Calculated properties

1. Zn3Al2S6 (Cm): HSE calculated smallest valence-to-conduction band separation at the same k-point 3.75 eV
2. YAsP4 (P21/m): HSE calculated smallest valence-to-conduction band separation at the same k-point 1.27 eV
3. PtGeTe (P213): HSE calculated smallest valence-to-conduction band separation at the same k-point 0.87 eV, calculated band gap with SOC 0.51 eV
4. HgBeTe2 (I-42d): HSE calculated smallest valence-to-conduction band separation at the same k-point 1.88 eV, density ρ 6.91 g/cm^3, energy relative to the most stable decomposition products 24 meV/atom
5. cesium hexachlororhenate(IV) (Fm-3m): HSE calculated smallest valence-to-conduction band separation at the same k-point 3.09 eV
6. Na2ZnSnO4 (Pc): HSE calculated smallest valence-to-conduction band separation at the same k-point 3.47 eV
7. 6H-Ba4Ta2O9 (P63/m): r²SCANh calculated smallest valence-to-conduction band separation at the same k-point 5.43 eV, density ρ 6.62 g/cm^3, energy relative to the most stable decomposition products -16 meV/atom
8. rock-salt gallium mononitride: HSE calculated smallest valence-to-conduction band separation at the same k-point 4.22 eV, calculated band gap with SOC 1.94 eV, density ρ 7.46 g/cm^3, energy relative to the most stable decomposition products 476 meV/atom; vs measured: GaN (2H, P63mc): band gap = 3.4 eV; GaN (P63mc): band gap = 3.42 eV (direct); GaN (hexagonal, P63mc): density = 6.1 g/cm³ (293 K)
9. SnSb2O5 (Pnma): HSE calculated smallest valence-to-conduction band separation at the same k-point 2.95 eV, calculated band gap with SOC 2.27 eV
10. magnesium dodecaboride (Fm-3m): HSE calculated smallest valence-to-conduction band separation at the same k-point 1.91 eV
11. α-tristrontium phosphate (R-3m): HSE calculated smallest valence-to-conduction band separation at the same k-point 7.57 eV, density ρ 4.49 g/cm^3, energy relative to the most stable decomposition products -27 meV/atom; vs measured: density = 4.53 g/cm³ (trigonal)
12. barytocalcite Ba0.5Ca0.5CO3: HSE calculated smallest valence-to-conduction band separation at the same k-point 6.76 eV, calculated band gap with SOC 6.72 eV
13. ZrSn(BO3)2 (R-3): r²SCANh calculated smallest valence-to-conduction band separation at the same k-point 4.54 eV, calculated band gap with SOC 4.43 eV, density ρ 4.50 g/cm^3, energy relative to the most stable decomposition products 95 meV/atom
14. AlSiO3 (P-31m): HSE calculated smallest valence-to-conduction band separation at the same k-point 7.19 eV, density ρ 3.19 g/cm^3, energy relative to the most stable decomposition products 84 meV/atom
15. ilmenite-type zinc metagermanate (R-3): r²SCANh calculated smallest valence-to-conduction band separation at the same k-point 4.45 eV, density ρ 6.33 g/cm^3, energy relative to the most stable decomposition products 17 meV/atom
16. Sr2Ni(SeO3)3 (P-1): r²SCAN+U calculated smallest valence-to-conduction band separation at the same k-point 3.65 eV